Computed values

formula & system & method & remark & E_ads − E_ads(clean surface), positive if weaker [eV] \\
\hline
adsorbed H2 on IrAl(110) (mixed Al/Ir termination, CH3 precoverage 8.8 nm⁻²) & 1.02 nm² cell & rev-vdW-DF2 & this method missed its lab check on clean surfaces; it may split as it lands & -0.02 \\
CH3CH(CH3)OH adsorbed on Ir(111) precovered with 1.9 (Cp) per nm² & 1.61 nm² cell & optB88-vdW//rev-vdW-DF2 & the same calculation in rev-vdW-DF2 missed its lab check on clean surfaces; the layer has a lower arrangement that the search missed; the clean surface's cell may differ in width; it binds differently on the clean surface & 0.15 \\